Simulation summary

| formula | symmetry | case | method | remark | lowest optical phonon at the zone centre (negative if imaginary) [cm⁻¹] |
|---|---|---|---|---|---|
| GeSe$_2$ | I4/mcm | on the lattice of PbSe2 | PBEsol | doubtful: differences from other cells or methods may come from unequal k-meshes, smearings or other settings | -124.4 |